According to hybrid DFT (HSE06), monoclinic Ba3SrBe2As4 (space group #8) has an energy of mixing from Sr2BeAs2 and Ba2BeAs2 in the Cmc21 structure of 8.022 meV/atom.
At the WC level, monoclinic BaSrBeAs2 (space group #8) (remark: doubtful: it includes the strain energy of another functional's geometry) shows an energy of mixing from Sr2BeAs2 and Ba2BeAs2 in the Cmc21 structure of 9.429 meV/atom.